1. YHf3N4 in P63/mmc, interstitial He: r2SCAN binding energy of an extra helium atom to the host lattice -2.54 eV, relaxation volume of one He interstitial 3.8 Å³, M_tot(host cell + one He atom) − M_tot(host cell) 0.00 Bohr magnetons
2. Cd3Ga2Te6 in C2: r²SCAN+rVV10 ρ_calc 5.71 g cm⁻³, energy relative to competing phases 18 meV atom⁻¹, E_coh 2.73 eV per atom
3. Sm3AgN in Imma: r2SCAN minimum swap energy ΔE_swap over pairs of unlike atoms 3.29 eV
4. Y2GeSe4 in Fd-3m: HSE06 calculated band gap E_g 1.60 eV
5. Pd5S2 in C2/c: r2SCAN magnetic moment per atom 0.00 μ_B/atom
6. Mn2Pd3 in C2/m: r2SCAN ρ_calc 9.58 g cm⁻³, energy relative to competing phases 138 meV atom⁻¹, E_coh 4.11 eV per atom, N(E_F) 0.36 per eV per atom
7. CrTi2O6 in C2/m: r²SCAN+U modulus of rigidity 109 GPa, elastic modulus 281 GPa
8. Sr8Mn15CdSb16 in Cm: r²SCAN+rVV10 max. atomic moment 4.30 Bohr magnetons, J_s 0.05 T, min(E_non-FM) − E_FM -216 meV per magnetic atom
9. Sc2N in P-3m1: r2SCAN calculated band gap E_g 0.00 eV
10. LaSnH in Cmcm: RPA on RPBE's orbitals, for r²SCAN's lowest face surface formation energy calculated within the random-phase approximation (RPA) 0.96 J/m2
11. K2Pd3Se4 in Fddd: r²SCAN+rVV10 modulus of rigidity 10 GPa, elastic modulus 28 GPa
12. hexagonal BaAl2O4 in P63, interstitial Li: the study of a defect (r²SCAN, against HSE06's band edges) formation energy of the defect with the Fermi level at mid-gap, under growth conditions that favour it -1.20 eV, formation energy of the interstitial with the Fermi level at midgap, referenced to the pure element -1.55 eV
13. CaMg9Au2 in I41/amd: HSE06 calculated band gap E_g 0.00 eV
14. Hf3Zn4Ga4 (121) surface in Immm: r2SCAN E_vac − E_F 4.31 eV
15. LaPt (111) surface in Cmcm: r²SCAN+rVV10 surface energy 1.10 J/m2
16. BaGaAlTe4 in P4/nbm: HSE06 calculated smallest direct gap 1.67 eV
17. double perovskite Sr2NdBiO6: HSE06 (remark: 4f levels left out) calculated band gap E_g 3.57 eV
18. C49 TiSi2 in Cmcm, dilute W solute: r2SCAN solution enthalpy ΔH_sol of tungsten 0.28 eV, W solution enthalpy at saturation 1.22 eV, ΔV per W atom -1.5 Å³
19. LiLa(CO3)2 (10-1) surface in C2/c: r²SCAN+rVV10 surface energy 0.62 J/m2
20. Sc2BiSe in P-6m2: r²SCAN+rVV10 volume 23.9 Å^3/atom
21. Pd8Cu2In in C2/m, C interstitial: r2SCAN binding energy of an extra carbon atom to the host lattice -0.99 eV, relaxation volume of one C interstitial 9.0 Å³, M_tot(host cell + one C atom) − M_tot(host cell) 0.00 Bohr magnetons
22. Ni2Ru in C2/m: r2SCAN magnetic moment per atom 0.43 μ_B/atom
23. As2TeSe2 in C2/m: vdW-DF3-opt2 ρ_calc 5.70 g cm⁻³, energy relative to competing phases 3 meV atom⁻¹
24. BiIrSe in P213: r2SCAN electronic dielectric permittivity ε_el (r2SCAN meta-GGA) 20.94